DFT results

SevenNet-l3i5 (machine-learned potential) run on TiGeSi(1 1 0) slab (space group F222, no. 22), 6.4-Å-thick slab finished: surface energy = 1.54 J/m2